Relaxed structures from a DFT study of these cases:
- rutile TiO2 with 2 Ga for Ti and 1 W for Ti in 16 formula units; lowest arrangement found, stress-free
- anatase TiO2 with 2 Ga for Ti and 1 W for Ti in 16 formula units; lowest arrangement found, stress-free
- α-PbO2-type TiO2 with 2 Ga for Ti and 1 W for Ti in 16 formula units; lowest arrangement found, stress-free

They can include metastable forms, forms that only their symmetry keeps from distorting, and reference structures, such as a clean host or a free molecule. Many lattices were held, and may come from another functional. Learned potentials proposed many of the starting structures, and made any amorphous part.

A crystal, started in the rutile structure (Ga2Ti13WO32), loosely relaxed in PBEsol with the lattice free:
{"group": "Cm", "cell": {"a": 11.784, "b": 12.96, "c": 8.787, "beta": 132.1}, "sites": [["Ga", "2a", 0.0016, 0, 0.0009], ["Ga", "2a", 0.499, 0, 0.0009], ["O", "2a", 0.0266, 0, 0.8013], ["O", "2a", 0.0313, 0.5, 0.8025], ["O", "2a", 0.2247, 0, 0.1945], ["O", "2a", 0.2295, 0.5, 0.1964], ["O", "2a", 0.271, 0.5, 0.8025], ["O", "2a", 0.2744, 0, 0.8012], ["O", "2a", 0.4667, 0.5, 0.1964], ["O", "2a", 0.4696, 0, 0.1945], ["O", "4b", 0.0003, 0.0981, 0.5008], ["O", "4b", 0.0007, 0.3474, 0.9993], ["O", "4b", 0.026, 0.2501, 0.3029], ["O", "4b", 0.2224, 0.25, 0.6943], ["O", "4b", 0.2486, 0.1527, 0.9974], ["O", "4b", 0.2487, 0.0975, 0.4977], ["O", "4b", 0.2488, 0.4025, 0.4977], ["O", "4b", 0.2488, 0.3496, 0.9979], ["O", "4b", 0.2766, 0.2499, 0.303], ["O", "4b", 0.4718, 0.2499, 0.6943], ["O", "4b", 0.4984, 0.3474, 0.9993], ["O", "4b", 0.4989, 0.0979, 0.4981], ["Ti", "2a", 0.1143, 0.5, 0.4789], ["Ti", "2a", 0.1282, 0, 0.5058], ["Ti", "2a", 0.2428, 0, 0.9857], ["Ti", "2a", 0.3646, 0, 0.4789], ["Ti", "2a", 0.3776, 0.5, 0.5058], ["Ti", "4b", 0.0009, 0.25, 0.4999], ["Ti", "4b", 0.1235, 0.2455, 0.0024], ["Ti", "4b", 0.2523, 0.25, 0.5027], ["Ti", "4b", 0.3788, 0.2456, 0.0022], ["W", "2a", 0.2459, 0.5, 0.9921]]}

A crystal, started in the rutile structure (Ga2Ti13WO32), loosely relaxed in PBEsol with the lattice free:
{"group": "Cm", "cell": {"a": 11.794, "b": 13.053, "c": 8.76, "beta": 132.24}, "sites": [["Ga", "2a", 0.1228, 0.5, 0.9964], ["Ga", "2a", 0.4987, 0, 0.5], ["O", "2a", 0.0213, 0, 0.2974], ["O", "2a", 0.0266, 0.5, 0.3029], ["O", "2a", 0.2207, 0, 0.6933], ["O", "2a", 0.2266, 0.5, 0.7024], ["O", "2a", 0.2693, 0, 0.2979], ["O", "2a", 0.276, 0.5, 0.3016], ["O", "2a", 0.4696, 0.5, 0.6935], ["O", "2a", 0.4708, 0, 0.6966], ["O", "4b", 0.0267, 0.2501, 0.805], ["O", "4b", 0.2205, 0.2509, 0.1927], ["O", "4b", 0.2477, 0.1524, 0.4978], ["O", "4b", 0.2479, 0.3485, 0.4995], ["O", "4b", 0.2488, 0.0968, 0], ["O", "4b", 0.2536, 0.4019, 0.9982], ["O", "4b", 0.276, 0.2489, 0.8042], ["O", "4b", 0.4704, 0.2492, 0.1933], ["O", "4b", 0.4943, 0.4017, 0.9995], ["O", "4b", 0.4968, 0.0979, 0.9986], ["O", "4b", 0.4982, 0.348, 0.4993], ["O", "4b", 0.4983, 0.1529, 0.4988], ["Ti", "2a", 0.0036, 0, 0.5059], ["Ti", "2a", 0.1391, 0, 0.0134], ["Ti", "2a", 0.2524, 0.5, 0.4901], ["Ti", "2a", 0.2601, 0, 0.5165], ["Ti", "2a", 0.3831, 0, 0.0172], ["Ti", "4b", 0.0002, 0.2604, 0.9989], ["Ti", "4b", 0.1293, 0.2517, 0.4991], ["Ti", "4b", 0.2502, 0.252, 0.999], ["Ti", "4b", 0.3803, 0.2478, 0.499], ["W", "2a", 0.3769, 0.5, 0.9945]]}

A crystal, started in the rutile structure (Ga2Ti13WO32), loosely relaxed in PBEsol with the lattice free:
{"group": "Cm", "cell": {"a": 11.79, "b": 13.05, "c": 8.765, "beta": 132.25}, "sites": [["Ga", "2a", 0.2531, 0, 0.5105], ["Ga", "2a", 0.3736, 0, 0.9998], ["O", "2a", 0.025, 0, 0.3021], ["O", "2a", 0.0252, 0.5, 0.3047], ["O", "2a", 0.2198, 0, 0.7009], ["O", "2a", 0.2249, 0.5, 0.6976], ["O", "2a", 0.2734, 0, 0.2991], ["O", "2a", 0.2765, 0.5, 0.3043], ["O", "2a", 0.4736, 0.5, 0.6995], ["O", "2a", 0.4754, 0, 0.6985], ["O", "4b", 0.0004, 0.4022, 0.9998], ["O", "4b", 0.0027, 0.0977, 0.9994], ["O", "4b", 0.0268, 0.2508, 0.8051], ["O", "4b", 0.2209, 0.2509, 0.1941], ["O", "4b", 0.2423, 0.0983, 0.9999], ["O", "4b", 0.2485, 0.1528, 0.4991], ["O", "4b", 0.2487, 0.3477, 0.5001], ["O", "4b", 0.2501, 0.4029, 0.0011], ["O", "4b", 0.2764, 0.2496, 0.8058], ["O", "4b", 0.4705, 0.2491, 0.1933], ["O", "4b", 0.4983, 0.3475, 0.4988], ["O", "4b", 0.4984, 0.1514, 0.4999], ["Ti", "2a", 0.0073, 0, 0.513], ["Ti", "2a", 0.0168, 0.5, 0.5174], ["Ti", "2a", 0.1184, 0.5, 0.9896], ["Ti", "2a", 0.2429, 0.5, 0.4824], ["Ti", "2a", 0.3759, 0.5, 0.0182], ["Ti", "4b", 0.1304, 0.248, 0.4997], ["Ti", "4b", 0.2498, 0.2494, 0.0004], ["Ti", "4b", 0.3789, 0.2481, 0.4991], ["Ti", "4b", 0.4987, 0.2398, 0.9983], ["W", "2a", 0.126, 0, 0.0131]]}

A crystal, started in the rutile structure (Ga2Ti13WO32), relaxed in PBEsol with the lattice free:
{"group": "Fmm2", "cell": {"a": 12.972, "b": 13.053, "c": 11.774}, "sites": [["Ga", "4a", 0, 0, 0.2414], ["Ga", "4a", 0, 0, 0.4905], ["O", "8c", 0, 0.0978, 0.8609], ["O", "8c", 0, 0.0978, 0.3659], ["O", "8c", 0, 0.0979, 0.6209], ["O", "8c", 0, 0.0987, 0.1125], ["O", "8d", 0.15, 0, 0.7401], ["O", "8d", 0.1518, 0, 0.989], ["O", "8d", 0.1532, 0, 0.4913], ["O", "8d", 0.1534, 0, 0.24], ["O", "16e", 0.0977, 0.249, 0.4905], ["O", "16e", 0.0977, 0.2485, 0.2401], ["O", "16e", 0.2492, 0.1522, 0.8651], ["O", "16e", 0.2499, 0.152, 0.1152], ["Ti", "4a", 0, 0, 0.9989], ["Ti", "8b", 0.25, 0.25, 0.243], ["Ti", "8b", 0.25, 0.25, 0.4929], ["Ti", "8c", 0, 0.2369, 0.3658], ["Ti", "8c", 0, 0.2481, 0.1157], ["Ti", "8d", 0.2426, 0, 0.3668], ["Ti", "8d", 0.2458, 0, 0.1134], ["W", "4a", 0, 0, 0.7446]]}

A crystal, started in the rutile structure (Ga2Ti13WO32), relaxed in r2SCAN+rVV10 with the lattice free:
{"group": "Fmm2", "cell": {"a": 12.944, "b": 13.017, "c": 11.812}, "sites": [["Ga", "4a", 0, 0, 0.2418], ["Ga", "4a", 0, 0, 0.4904], ["O", "8c", 0, 0.0976, 0.8608], ["O", "8c", 0, 0.0977, 0.6209], ["O", "8c", 0, 0.0977, 0.3661], ["O", "8c", 0, 0.0985, 0.1133], ["O", "8d", 0.1499, 0, 0.7404], ["O", "8d", 0.1518, 0, 0.9894], ["O", "8d", 0.1527, 0, 0.4915], ["O", "8d", 0.153, 0, 0.2402], ["O", "16e", 0.0977, 0.2492, 0.4907], ["O", "16e", 0.0978, 0.2485, 0.2402], ["O", "16e", 0.2493, 0.1521, 0.8654], ["O", "16e", 0.25, 0.152, 0.6155], ["Ti", "4a", 0, 0, 0.9987], ["Ti", "8b", 0.25, 0.25, 0.2411], ["Ti", "8b", 0.25, 0.25, 0.491], ["Ti", "8c", 0, 0.2371, 0.3657], ["Ti", "8c", 0, 0.2477, 0.1156], ["Ti", "8d", 0.242, 0, 0.367], ["Ti", "8d", 0.2458, 0, 0.1136], ["W", "4a", 0, 0, 0.7443]]}

A crystal, started in the rutile structure (Ga2Ti13WO32), relaxed in LDA with the lattice free:
{"group": "Fmm2", "cell": {"a": 12.857, "b": 12.931, "c": 11.692}, "sites": [["Ga", "4a", 0, 0, 0.2416], ["Ga", "4a", 0, 0, 0.4901], ["O", "8c", 0, 0.098, 0.8618], ["O", "8c", 0, 0.098, 0.366], ["O", "8c", 0, 0.0982, 0.6208], ["O", "8c", 0, 0.0988, 0.1131], ["O", "8d", 0.1504, 0, 0.7406], ["O", "8d", 0.1517, 0, 0.9888], ["O", "8d", 0.1525, 0, 0.492], ["O", "8d", 0.1527, 0, 0.2402], ["O", "16e", 0.0979, 0.2491, 0.4908], ["O", "16e", 0.0979, 0.2489, 0.2403], ["O", "16e", 0.2493, 0.1519, 0.8654], ["O", "16e", 0.2498, 0.1518, 0.1155], ["Ti", "4a", 0, 0, 0.998], ["Ti", "8b", 0.25, 0.25, 0.2409], ["Ti", "8b", 0.25, 0.25, 0.4908], ["Ti", "8c", 0, 0.2377, 0.3658], ["Ti", "8c", 0, 0.2473, 0.1156], ["Ti", "8d", 0.2422, 0, 0.3669], ["Ti", "8d", 0.2456, 0, 0.1135], ["W", "4a", 0, 0, 0.7439]]}

A crystal, started in the columbite structure (2 Ga, 32 O, 13 Ti and 1 W atoms), loosely relaxed in PBEsol with the lattice free:
48
Lattice="4.5403 5.5074 0.0014 4.543 -5.5096 0.001 -0.0026 -0.0004 -9.786" pbc="T T T"
O 3.322 -3.422 -9.41
O 3.506 -0.645 -9.395
O 8.041 -0.647 -9.404
O 3.311 2.115 -9.396
Ti 4.492 -4.564 -8.554
Ga 2.264 -1.891 -8.565
Ti 6.824 -1.787 -8.576
Ti 4.595 0.976 -8.579
O 5.761 -3.403 -7.752
O 1.023 -0.641 -7.74
O 5.581 -0.647 -7.74
O 5.758 2.095 -7.724
O 3.499 0.628 -6.952
O 3.318 -2.102 -6.926
O 8.042 0.641 -6.937
O 3.281 3.404 -6.944
Ti 4.469 -0.922 -6.179
Ti 2.221 1.755 -6.189
Ti 4.614 4.541 -6.221
Ti 6.844 1.799 -6.05
O 1.03 0.657 -5.317
O 5.572 0.664 -5.281
O 5.773 3.414 -5.29
O 5.765 -2.111 -5.248
O 3.294 -3.388 -4.504
O 7.986 -0.704 -4.485
O 3.521 -0.636 -4.492
O 3.295 2.118 -4.518
Ga 4.575 -4.595 -3.669
Ti 2.308 -1.809 -3.685
W 6.784 -1.824 -3.658
Ti 4.527 0.995 -3.699
O 1.048 -0.661 -2.853
O 5.621 -0.652 -2.884
O 5.826 -3.363 -2.842
O 5.761 2.092 -2.847
O 3.322 -2.1 -2.059
O 3.515 0.656 -2.06
O 8.052 0.669 -2.055
O 3.317 3.412 -2.105
Ti 6.856 1.77 -1.271
Ti 2.274 1.772 -1.18
Ti 4.643 4.565 -1.202
Ti 4.459 -0.943 -1.11
O 5.795 -2.106 -0.416
O 1.048 0.631 -0.4
O 5.577 0.644 -0.412
O 5.772 3.409 -0.426

A crystal, started in the columbite structure (2 Ga, 32 O, 13 Ti and 1 W atoms), loosely relaxed in PBEsol with the lattice free:
48
Lattice="4.5263 5.5019 0.0083 4.5524 -5.5236 0.0061 -0.0155 -0.002 -9.7806" pbc="T T T"
O 3.301 -3.393 -9.36
O 3.483 -0.634 -9.35
O 3.281 2.112 -9.353
O 8.003 -0.66 -9.337
Ti 4.568 -4.511 -8.527
Ti 2.226 -1.749 -8.509
Ti 4.463 0.964 -8.521
Ti 6.82 -1.855 -8.449
O 5.76 -3.392 -7.696
O 1.017 -0.622 -7.729
O 5.557 -0.649 -7.694
O 5.728 2.115 -7.709
O 3.272 -2.081 -6.895
O 3.482 0.649 -6.895
O 7.996 0.665 -6.928
O 3.269 3.403 -6.911
Ti 4.57 -0.968 -6.135
Ti 6.741 1.754 -6.137
Ga 4.486 4.672 -6.092
Ti 2.326 1.839 -6.012
O 5.545 0.656 -5.269
O 5.753 -2.083 -5.24
O 1.02 0.69 -5.242
O 5.746 3.4 -5.194
O 3.286 -3.375 -4.473
O 3.276 2.139 -4.453
O 3.436 -0.69 -4.436
O 8.039 -0.629 -4.418
Ti 4.528 -4.497 -3.664
W 2.202 -1.825 -3.636
Ti 6.848 -1.777 -3.647
Ga 4.546 0.912 -3.616
O 5.754 -3.417 -2.795
O 5.573 -0.654 -2.793
O 1.07 -0.636 -2.83
O 5.798 2.152 -2.792
O 3.302 -2.089 -2.057
O 3.491 0.68 -1.997
O 8.038 0.651 -2.008
O 3.303 3.429 -2.007
Ti 4.616 -0.947 -1.158
Ti 2.283 1.794 -1.236
Ti 6.821 1.773 -1.138
Ti 4.467 4.563 -1.092
O 5.772 -2.092 -0.359
O 5.573 0.645 -0.352
O 1.022 0.663 -0.373
O 5.76 3.42 -0.37

A crystal, started in the columbite structure (2 Ga, 32 O, 13 Ti and 1 W atoms), loosely relaxed in PBEsol with the lattice free:
48
Lattice="4.5419 5.5127 0.0068 4.539 -5.5102 0.0063 -0.0142 -0.0004 -9.7881" pbc="T T T"
O 3.264 -3.379 -9.385
O 8.022 -0.66 -9.424
O 3.488 -0.644 -9.375
O 3.294 2.085 -9.396
Ti 4.53 0.977 -8.566
Ga 4.515 -4.584 -8.488
Ti 6.677 -1.86 -8.466
Ti 2.367 -1.811 -8.438
O 5.776 -3.36 -7.695
O 1.022 -0.659 -7.716
O 5.567 -0.63 -7.741
O 5.761 2.116 -7.717
O 3.294 -2.116 -6.911
O 8.021 0.648 -6.874
O 3.485 0.669 -6.935
O 3.3 3.407 -6.927
Ga 4.527 -0.849 -6.086
Ti 2.282 1.811 -6.114
Ti 6.802 1.782 -6.124
Ti 4.547 4.537 -6.109
O 5.766 -2.099 -5.262
O 1.048 0.651 -5.265
O 5.583 0.677 -5.238
O 5.762 3.427 -5.243
O 3.306 -3.379 -4.464
O 3.295 2.128 -4.456
O 3.487 -0.64 -4.436
O 8.056 -0.63 -4.449
Ti 6.731 -1.794 -3.766
Ti 4.559 -4.522 -3.722
Ti 2.335 -1.813 -3.699
Ti 4.559 1 -3.623
O 5.769 -3.411 -2.809
O 5.583 -0.652 -2.808
O 1.035 -0.638 -2.764
O 5.774 2.1 -2.796
O 3.297 -2.097 -2.018
O 8.06 0.631 -2.016
O 3.494 0.666 -2.019
O 3.346 3.426 -2.003
Ti 4.543 -0.956 -1.205
Ti 2.237 1.762 -1.18
Ti 6.869 1.792 -1.168
W 4.523 4.549 -1.191
O 5.783 -2.107 -0.387
O 1.014 0.634 -0.386
O 5.586 0.664 -0.375
O 5.729 3.43 -0.405

A crystal, started in the columbite structure (2 Ga, 32 O, 13 Ti and 1 W atoms), loosely relaxed in PBEsol with the lattice free:
48
Lattice="4.5365 5.5117 0.0023 4.5424 -5.5165 0.0013 -0.0038 -0.0009 -9.7815" pbc="T T T"
O 3.298 -3.384 -9.371
O 3.515 -0.647 -9.366
O 8.051 -0.627 -9.386
O 3.328 2.099 -9.401
Ti 2.222 -1.789 -8.656
Ga 6.829 -1.894 -8.567
Ti 4.569 0.993 -8.633
Ti 4.527 -4.53 -8.536
O 5.764 -3.419 -7.712
O 1.049 -0.662 -7.728
O 5.566 -0.631 -7.667
O 5.779 2.103 -7.727
O 3.343 -2.088 -6.917
O 3.52 0.627 -6.937
O 8.032 0.655 -6.929
O 3.299 3.406 -6.913
W 4.542 -0.957 -6.125
Ti 2.328 1.781 -6.09
Ti 6.778 1.77 -6.079
Ti 4.521 4.532 -6.139
O 5.727 -2.083 -5.308
O 5.553 0.634 -5.291
O 1.044 0.668 -5.294
O 5.783 3.398 -5.299
O 3.495 -0.659 -4.558
O 3.312 -3.431 -4.516
O 8.04 -0.654 -4.497
O 3.273 2.139 -4.51
Ti 4.568 -4.551 -3.702
Ti 2.173 -1.843 -3.608
Ti 6.895 -1.807 -3.595
Ga 4.522 0.923 -3.62
O 1.034 -0.632 -2.86
O 5.772 -3.403 -2.847
O 5.587 -0.666 -2.847
O 5.793 2.144 -2.828
O 3.308 -2.109 -2.053
O 8.046 0.653 -2.055
O 3.487 0.656 -2.019
O 3.322 3.414 -2.038
Ti 6.826 1.807 -1.259
Ti 4.586 -0.994 -1.222
Ti 2.275 1.765 -1.246
Ti 4.477 4.638 -1.149
O 5.774 -2.096 -0.406
O 5.601 0.65 -0.401
O 1.032 0.658 -0.39
O 5.765 3.425 -0.402

A crystal, started in the columbite structure (Ga2Ti13WO32), loosely relaxed in PBEsol with the lattice free:
{"group": "C2", "cell": {"a": 9.072, "b": 11.022, "c": 9.785, "beta": 90.19}, "sites": [["Ga", "4c", 0.2482, 0.1655, 0.5012], ["O", "4c", 0.1104, 0.0546, 0.5868], ["O", "4c", 0.1129, 0.9384, 0.8343], ["O", "4c", 0.1132, 0.5563, 0.5857], ["O", "4c", 0.1144, 0.4382, 0.8354], ["O", "4c", 0.1144, 0.5571, 0.0839], ["O", "4c", 0.1154, 0.4391, 0.334], ["O", "4c", 0.1154, 0.0573, 0.0842], ["O", "4c", 0.1156, 0.9395, 0.3385], ["O", "4c", 0.1298, 0.8111, 0.5826], ["O", "4c", 0.1347, 0.1909, 0.8359], ["O", "4c", 0.1349, 0.3086, 0.0841], ["O", "4c", 0.1355, 0.6902, 0.8341], ["O", "4c", 0.1356, 0.3079, 0.585], ["O", "4c", 0.136, 0.8069, 0.0843], ["O", "4c", 0.1365, 0.6893, 0.3322], ["O", "4c", 0.1373, 0.1898, 0.3317], ["Ti", "2a", 0, 0.4171, 0], ["Ti", "2a", 0, 0.911, 0], ["Ti", "2b", 0, 0.4155, 0.5], ["Ti", "4c", 0.0015, 0.5872, 0.7411], ["Ti", "4c", 0.0032, 0.09, 0.2473], ["Ti", "4c", 0.2425, 0.3311, 0.7524], ["Ti", "4c", 0.2442, 0.6595, 0.9989], ["Ti", "4c", 0.2452, 0.3365, 0.2427], ["W", "2b", 0, 0.9186, 0.5]]}

A crystal, started in the columbite structure (2 Ga, 32 O, 13 Ti and 1 W atoms), relaxed in PBEsol with the lattice free:
48
Lattice="4.5339 5.5053 0.003 4.5439 -5.5136 0.0106 -0.0147 0.0069 -9.786" pbc="T T T"
O 3.241 -3.361 -9.39
O 3.444 -0.651 -9.353
O 3.296 2.103 -9.381
O 8.002 -0.649 -9.345
Ga 4.494 -4.598 -8.574
W 2.264 -1.839 -8.602
Ti 6.788 -1.779 -8.567
Ti 4.522 0.98 -8.518
O 5.763 -3.404 -7.724
O 1.082 -0.707 -7.741
O 5.537 -0.636 -7.735
O 5.76 2.115 -7.714
O 3.295 -2.111 -6.983
O 8.034 0.649 -6.905
O 3.487 0.667 -6.945
O 3.289 3.42 -6.941
Ti 2.187 1.82 -6.2
Ti 4.584 -0.939 -6.063
Ti 6.851 1.754 -6.055
Ti 4.479 4.53 -6.049
O 5.755 -2.104 -5.29
O 1.024 0.645 -5.295
O 5.561 0.635 -5.281
O 5.765 3.411 -5.293
O 3.312 -3.409 -4.49
O 8.021 -0.66 -4.485
O 3.49 -0.644 -4.493
O 3.293 2.108 -4.499
Ti 4.575 -4.539 -3.669
Ti 4.476 0.977 -3.672
Ti 6.877 -1.868 -3.595
Ti 2.227 -1.766 -3.643
O 1.022 -0.64 -2.864
O 5.768 -3.409 -2.833
O 5.572 -0.662 -2.847
O 5.747 2.113 -2.847
O 8.004 0.661 -2.067
O 3.282 3.395 -2.056
O 3.284 -2.093 -2.035
O 3.498 0.64 -2.041
Ti 4.596 -0.956 -1.31
Ti 6.781 1.76 -1.268
Ti 2.259 1.789 -1.181
Ga 4.492 4.656 -1.217
O 5.751 -2.098 -0.388
O 5.549 0.646 -0.39
O 1.039 0.667 -0.408
O 5.761 3.4 -0.342

A crystal, started in the columbite structure (2 Ga, 32 O, 13 Ti and 1 W atoms), loosely relaxed in r2SCAN+rVV10 with the lattice free:
48
Lattice="4.5293 5.5046 0.0016 4.5379 -5.5117 0.0094 -0.0118 0.007 -9.7895" pbc="T T T"
O 3.243 -3.357 -9.392
O 3.438 -0.649 -9.362
O 7.997 -0.64 -9.355
O 3.298 2.107 -9.387
Ga 4.489 -4.591 -8.581
W 2.262 -1.829 -8.607
Ti 6.788 -1.772 -8.576
Ti 4.523 0.983 -8.523
O 5.751 -3.402 -7.729
O 1.086 -0.701 -7.748
O 5.538 -0.631 -7.738
O 5.754 2.121 -7.719
O 3.293 -2.113 -6.991
O 3.481 0.662 -6.953
O 8.026 0.645 -6.917
O 3.292 3.415 -6.948
Ti 2.183 1.819 -6.205
Ti 4.579 -0.94 -6.067
Ti 6.847 1.753 -6.062
Ti 4.475 4.531 -6.055
O 5.745 -2.107 -5.292
O 1.028 0.64 -5.294
O 5.56 0.633 -5.285
O 5.756 3.407 -5.294
O 3.312 -3.404 -4.495
O 8.01 -0.653 -4.492
O 3.484 -0.639 -4.497
O 3.294 2.114 -4.503
Ti 4.57 -4.539 -3.668
Ti 4.472 0.98 -3.675
Ti 6.872 -1.864 -3.596
Ti 2.222 -1.764 -3.645
O 1.023 -0.638 -2.857
O 5.757 -3.403 -2.833
O 5.57 -0.656 -2.847
O 5.74 2.115 -2.846
O 7.995 0.654 -2.066
O 3.286 3.393 -2.057
O 3.284 -2.098 -2.037
O 3.49 0.635 -2.046
Ti 4.591 -0.957 -1.313
Ti 6.778 1.758 -1.268
Ti 2.253 1.783 -1.18
Ga 4.488 4.651 -1.217
O 5.741 -2.102 -0.389
O 5.546 0.641 -0.389
O 1.037 0.66 -0.405
O 5.75 3.398 -0.338

A crystal, started in the columbite structure (2 Ga, 32 O, 13 Ti and 1 W atoms), loosely relaxed in LDA with the lattice free:
48
Lattice="4.4982 5.453 0.0025 4.5061 -5.4596 0.0094 -0.0129 0.0062 -9.7146" pbc="T T T"
O 3.221 -3.332 -9.322
O 3.425 -0.64 -9.29
O 7.941 -0.642 -9.279
O 3.271 2.085 -9.311
Ga 4.461 -4.558 -8.514
W 2.244 -1.824 -8.54
Ti 6.736 -1.77 -8.506
Ti 4.487 0.962 -8.459
O 5.714 -3.37 -7.673
O 1.069 -0.692 -7.683
O 5.494 -0.628 -7.68
O 5.716 2.097 -7.658
O 3.272 -2.091 -6.929
O 7.973 0.644 -6.858
O 3.46 0.653 -6.892
O 3.264 3.384 -6.89
Ti 2.172 1.809 -6.15
Ti 4.543 -0.923 -6.024
Ti 6.794 1.744 -6.01
Ti 4.443 4.496 -6.008
O 1.018 0.635 -5.256
O 5.723 3.377 -5.26
O 5.712 -2.085 -5.25
O 5.518 0.63 -5.244
O 3.285 -3.369 -4.454
O 3.462 -0.634 -4.459
O 7.954 -0.644 -4.453
O 3.267 2.09 -4.47
Ti 4.536 -4.502 -3.642
Ti 6.817 -1.851 -3.573
Ti 2.21 -1.755 -3.619
Ti 4.442 0.961 -3.644
O 5.721 -3.372 -2.813
O 1.011 -0.634 -2.842
O 5.527 -0.648 -2.832
O 5.702 2.097 -2.829
O 7.94 0.651 -2.053
O 3.257 -2.075 -2.016
O 3.471 0.631 -2.025
O 3.259 3.36 -2.037
Ti 4.556 -0.94 -1.298
Ti 6.728 1.749 -1.262
Ti 2.239 1.778 -1.175
Ga 4.455 4.609 -1.209
O 5.704 -2.081 -0.388
O 5.505 0.639 -0.387
O 1.031 0.655 -0.405
O 5.711 3.365 -0.347
